DFT results

At the PBEsol+SOC level, Zn2BaSi in Cmcm, No. 63 shows a N(E) within ~0.2 eV of E_F of 0.338 states/eV per atom.
According to HSE12+SOC, Ga2NiCu3Au2 in Amm2, No. 38 (with the lattice vectors of Au2Cu3NiSn2) has a N(E) within ~0.2 eV of E_F of 0.290 states/eV per atom.